First-principles data

Crystal; System; Method; Remark; Result
Ta-doped Σ5 (210)[001] symmetric tilt grain boundary in fcc Rh; substituting for Rh, 3.1 solute atoms per nm²; LAK + Landauer transport; "the same calculation in r2SCAN missed its lab check on pure metals' clean boundaries; may not be converged"; "added area-specific resistance vs. the undoped boundary 0.17 fΩ m²; resistance-area product 0.472 fΩ m²; mean reflection coefficient for electrons 52.8 %; areal Landauer conductance 1.119 ×10¹⁵ S/m²"
interstitial N at the Σ7 (321)[-111] symmetric tilt grain boundary in CsCl-type RuAl; 3.0 solute atoms per nm²; r2SCAN + Landauer transport; "this method missed its lab check on pure metals' clean boundaries; may not be converged"; "added area-specific resistance vs. the undoped boundary 0.16 fΩ m²; resistance-area product 1.28 fΩ m²; mean reflection coefficient for electrons 63.6 %; areal Landauer conductance 0.4979 ×10¹⁵ S/m²"
Al at the (11-22)[1-100] symmetric tilt grain boundary in hcp Ru; substituting for Ru, 4.23 solute atoms per nm²; LAK + Landauer transport; "the same calculation in r2SCAN missed its lab check on pure metals' clean boundaries; may not be converged"; "added area-specific resistance vs. the undoped boundary 0.238 fΩ m²; resistance-area product 0.632 fΩ m²; mean reflection coefficient for electrons 51.6 %; areal Landauer conductance 0.8161 ×10¹⁵ S/m²"
interstitial O at the asymmetric Σ51 (1 -4 0)/(-10 -2 7) GB (48.9°) in bcc Mo; site ranked 115 of 121 from the most stable by a learned potential, 0.81 solute atoms per nm²; PBEsol + Landauer transport; the same calculation in r2SCAN missed its lab check on pure metals' clean boundaries; "added area-specific resistance vs. the undoped boundary 0.028 fΩ m²; resistance-area product 1.01 fΩ m²; mean reflection coefficient for electrons arriving from the (1 -4 0) grain 57.0 %; mean reflection coefficient for electrons arriving from the (-10 -2 7) grain 54.8 %; areal Landauer conductance 0.5530 ×10¹⁵ S/m²"
symmetric Σ5 [001] tilt grain boundary on the (210) plane of CsCl-type NiAl containing Cl in place of Al; 1.36 solute atoms per nm²; LAK + Landauer transport; "the same calculation in r2SCAN missed its lab check on pure metals' clean boundaries; may not be converged"; "added area-specific resistance vs. the undoped boundary 0.102 fΩ m²; resistance-area product 0.953 fΩ m²; mean reflection coefficient for electrons 49.1 %; areal Landauer conductance 0.5156 ×10¹⁵ S/m²"
substitutional W on Sc sites at the Σ5 (210)[001] STGB in L1₂ Al3Sc; 2.68 solute atoms per nm²; r2SCAN + Landauer transport; "this method missed its lab check on pure metals' clean boundaries; may not be converged"; "added area-specific resistance vs. the undoped boundary 0.67 fΩ m²; resistance-area product 2.20 fΩ m²; mean reflection coefficient for electrons 55.9 %; areal Landauer conductance 0.2539 ×10¹⁵ S/m²"
interstitial O at the asymmetric 35.4° grain boundary (1 -4 1)/(-11 -4 5) (Σ27) in fcc Cu; site ranked 30 of 91 from the most stable by a learned potential, 1.23 solute atoms per nm²; PBEsol + Landauer transport; the same calculation in r2SCAN missed its lab check on pure metals' clean boundaries; "added area-specific resistance vs. the undoped boundary 0.149 fΩ m²; resistance-area product 0.317 fΩ m²; mean reflection coefficient for electrons 26.4 %; areal Landauer conductance 0.8338 ×10¹⁵ S/m²"
F-doped Σ5 (310)[001] symmetric tilt grain boundary in fcc Ir; substituting for Ir, 4.28 solute atoms per nm²; LAK + Landauer transport; "the same calculation in r2SCAN missed its lab check on pure metals' clean boundaries; the solute changed the boundary's structure; the functionals differ widely on the added resistance; may not be converged"; "added area-specific resistance vs. the undoped boundary 0.094 fΩ m²; resistance-area product 0.914 fΩ m²; mean reflection coefficient for electrons 64.8 %; areal Landauer conductance 0.7092 ×10¹⁵ S/m²"
Cl occupying Ti sites at the (101) twin plane in C54 TiSi2; 2.49 solute atoms per nm², with a the shortest axis and c the longest; LAK + Landauer transport; "the same calculation in r2SCAN missed its lab check on pure metals' clean boundaries; may not be converged"; "added area-specific resistance vs. the undoped boundary 1.2 fΩ m²; resistance-area product 2.16 fΩ m²; mean reflection coefficient for electrons 58.3 %; areal Landauer conductance 0.2698 ×10¹⁵ S/m²"